{"compound": "WS2", "system": "two-dimensional (2D) nanosheet", "method": "PBE", "electron affinity [eV]": 3.91}
{"compound": "SnS", "system": "sheet", "method": "RPBE", "electron affinity [eV]": 3.17}
{"compound": "In3ScBi2Sb2Te12", "system": "two-dimensional (2D) nanosheet, strained -1.5% along both in-plane axes", "method": "HSEsol", "remark": "doubtful", "electron affinity [eV]": 5.01}
{"compound": "W2SSe3", "system": "sheet", "method": "HSE06@PBE", "remark": "doubtful", "electron affinity [eV]": 3.35}
{"compound": "MoSTe", "system": "two-dimensional (2D) nanosheet", "method": "r²SCAN", "remark": "doubtful", "electron affinity [eV]": 5.00}
{"compound": "PbSnSSe", "system": "two-dimensional (2D) nanosheet, strained +0.75% along both in-plane axes", "method": "PBE", "remark": "doubtful", "electron affinity [eV]": 2.88}
{"compound": "Re2WS6", "system": "two-dimensional (2D) nanosheet", "method": "revPBE", "electron affinity [eV]": 4.16}
{"compound": "In2SeS", "system": "sheet", "method": "PBE", "remark": "doubtful", "electron affinity [eV]": 4.52}